At the r2SCAN+U level, monoclinic RbMnF$_4$·H$_2$O [C2/c, #15] shows a crystal density of 3.41 g/cm3 and an energy relative to competing phases of -1 meV per atom. According to r2SCAN+rVV10, monoclinic AgCuSe$_2$ [C2/m, #12] has a crystal density of 6.86 g/cm3, an energy relative to competing phases of 12 meV per atom, a crystal binding energy relative to isolated atoms of 3.31 eV/atom and a N(E$_F$) of 0.28 per eV per atom.